## LiPd2Sn [Fm-3m, no. 225]
BEEF-vdW results
density of states N(E) averaged over approximately EF ± 0.2 eV: 0.414 states/eV per atom
average vF: 8.477 10⁵ m/s